formula	system	functional	remark	result
reaction Si₂H₆* → SiH₃SiH₂* + H* on Ni-terminated δ-Ni₂Si(100) (axes b < a < c) precovered with 2.9 PF₃ per nm²	1.05 nm² cell	harmonic transition-state theory on r²SCAN+rVV10//rev-vdW-DF2	the same calculation in rev-vdW-DF2 missed its lab check on clean surfaces' barriers; the layer rearranges into a higher form than its reference, and a lower one may exist	log10 of the reverse rate constant in s⁻¹ at 300 °C, per site at unit coverages 11.3; decadic logarithm of the reactive sticking coefficient at 300 °C in the absence of blocking by the layer 0.0
pristine copper (111) substrate	C atom (bonded to 3 H and N; one of 8 alike) of intact adsorbed Ti(NMe2)4, coverage 0.67 per nm²	r²SCAN+rVV10	-	C-H bond length (min) 1.09 Å; longest C–H bond length 1.10 Å; carbon–nitrogen bond length 1.46 Å; vertical position with respect to the top non-H surface atom prior to adsorption 3.3 Å
indium zinc oxide (amorphous, 2 In per 1 Zn)	O atom (bonded to 3 In and 1 Zn; 3.09 Å from the defect) at an O vacancy (charge +2; the missing O was bonded to 3 In; nearest metals In at 2.4 Å, In at 2.5 Å, Zn at 2.8 Å, In at 3.2 Å and In at 3.4 Å)	LAK on r²SCAN geometries	such values missed their lab check; a learned potential made the glass	¹⁷O quadrupolar coupling constant C_Q -2.98 MHz
indium gallium oxide (amorphous, 1 In per 5 Ga)	O atom (bonded to 1 In and 2 Ga; 3.59 Å from the defect) at interstitial H (charge -1; as a hydroxyl; nearest metals Ga at 2.2 Å, Ga at 2.3 Å, In at 2.7 Å, Ga at 3.3 Å and Ga at 3.6 Å)	r²SCAN	such values missed their lab check; a learned potential made the glass; the structure isn't a minimum in HSE06; it may ionize in a larger cell; metals trap two of the electrons, and in HSE06 such forms are almost never as stable as charge +1	¹⁷O quadrupolar coupling constant C_Q 5.32 MHz; EFG tensor asymmetry 0.48
BaZrO₃ perovskite with 2 Ta on Zr sites and 1 barium vacancy per 8 f.u.	lowest arrangement found, stress-free, space group R-3m	HSE06 on r²SCAN+rVV10 geometries	not checked against measurements	theoretical band-gap energy 4.50 eV
the reaction AlH(CH3)2* → Al(CH3)2* + H* on Al-terminated θ-CuAl2(001) precovered with 6.8 I per nm²	1.46 nm² cell	RPBE//rev-vdW-DF2	this method puts whole depositions too far uphill; the surface itself rearranges; an adsorbed state may be short-lived	surface reaction energy ΔE, each adsorbate in its own cell -0.70 eV
amorphous InGaZnO₄	O atom (bonded to 2 In and 2 Zn; 1.89 Å from the defect) at an O vacancy (charge +2; the missing O was bonded to 1 In, 1 Ga and 2 Zn; nearest metals Zn at 1.9 Å, Ga at 2.0 Å, Zn at 2.4 Å, In at 2.5 Å and Ga at 3.2 Å)	LAK on r²SCAN geometries	such values missed their lab check; a learned potential made the glass	¹⁷O quadrupolar coupling constant C_Q -2.53 MHz
pristine (010) facet of β-phase Ga₂O₃	F atom (in F3Si; bonded to Si; one of 2 alike) of reacted SiF4 (split into F3Si (on Ga and O) and F (on Ga)), coverage 0.73 per nm²	r²SCAN ΔSCF on r²SCAN+rVV10 geometries	its lab check passed, but had no case like this; the surface is metastable, as it has a lower form; other products may be lower	F 1s core ionization energy (relative to the vacuum level of the surface with no adsorbate, calibrated using one experimental peak) 693.37 eV